{"formula": "Hf5MgN6", "sg": "#12", "xc": "r²SCAN", "position of the reflectivity dip [nm]": 400, "R at the reflectance dip [%]": 10}
{"formula": "GaAg9Mg2", "sg": "#123", "xc": "r²SCAN", "position of the reflectivity dip [nm]": 440, "R at the reflectance dip [%]": 53}
{"formula": "Rh8Cr", "sg": "#139", "xc": "r²SCAN", "position of the reflectivity dip [nm]": 480, "R at the reflectance dip [%]": 73}
{"formula": "Al2AuCu6", "sg": "#2", "xc": "r²SCAN", "position of the reflectivity dip [nm]": 510, "R at the reflectance dip [%]": 46}
{"formula": "ZnCu3Ba2Ge4", "sg": "#115", "xc": "r²SCAN", "position of the reflectivity dip [nm]": 490, "R at the reflectance dip [%]": 35}
{"formula": "CaMgIn", "sg": "P4/nmm", "xc": "r²SCAN", "position of the reflectivity dip [nm]": 410, "R at the reflectance dip [%]": 46}
{"formula": "ZnRh2Ta", "sg": "#139", "xc": "r²SCAN", "position of the reflectivity dip [nm]": 560, "R at the reflectance dip [%]": 42}
{"formula": "La6O5N", "sg": "#12", "xc": "r²SCAN", "position of the reflectivity dip [nm]": 430, "R at the reflectance dip [%]": 6}
{"formula": "Ba2Cu4BiSb3", "sg": "P-4m2", "xc": "r²SCAN", "position of the reflectivity dip [nm]": 690, "R at the reflectance dip [%]": 33}
{"formula": "Ca2MgIr2In3", "sg": "Cm", "xc": "r²SCAN", "position of the reflectivity dip [nm]": 440, "R at the reflectance dip [%]": 47}
{"formula": "MnNbLaGe2", "sg": "#119", "xc": "r²SCAN", "position of the reflectivity dip [nm]": 670, "R at the reflectance dip [%]": 46}
{"formula": "Cu4PtHf", "sg": "#216", "xc": "r²SCAN", "position of the reflectivity dip [nm]": 740, "R at the reflectance dip [%]": 22}
{"formula": "SnTi2P", "sg": "#160", "xc": "r²SCAN", "position of the reflectivity dip [nm]": 460, "R at the reflectance dip [%]": 46}
{"formula": "SnPtCa", "sg": "#62", "xc": "r²SCAN", "position of the reflectivity dip [nm]": 520, "R at the reflectance dip [%]": 36}
{"formula": "Ga5IrCa", "sg": "#123", "xc": "r²SCAN", "position of the reflectivity dip [nm]": 480, "R at the reflectance dip [%]": 53}
{"formula": "TcMg2Sc2", "sg": "#139", "xc": "r²SCAN", "position of the reflectivity dip [nm]": 420, "R at the reflectance dip [%]": 48}
{"formula": "Pd3SrGe2", "sg": "#74", "xc": "r²SCAN", "position of the reflectivity dip [nm]": 720, "R at the reflectance dip [%]": 44}
{"formula": "IrTiSe4", "sg": "#12", "xc": "r2SCAN+rVV10", "position of the reflectivity dip [nm]": 540, "R at the reflectance dip [%]": 36}
{"formula": "Ca2CoZnC", "sg": "P4/mmm", "xc": "r²SCAN", "position of the reflectivity dip [nm]": 740, "R at the reflectance dip [%]": 42}
{"formula": "CaMgPtGa", "sg": "Amm2", "xc": "r²SCAN", "position of the reflectivity dip [nm]": 520, "R at the reflectance dip [%]": 47}
{"formula": "SnZnAg5", "sg": "#123", "xc": "r²SCAN", "position of the reflectivity dip [nm]": 460, "R at the reflectance dip [%]": 48}
{"formula": "PtTeS", "sg": "C2/m", "xc": "r2SCAN+rVV10", "position of the reflectivity dip [nm]": 690, "R at the reflectance dip [%]": 50}
{"formula": "SnPd6Ta", "sg": "#123", "xc": "r²SCAN", "position of the reflectivity dip [nm]": 600, "R at the reflectance dip [%]": 58}
{"formula": "InZnZr", "sg": "#12", "xc": "r²SCAN", "position of the reflectivity dip [nm]": 400, "R at the reflectance dip [%]": 41}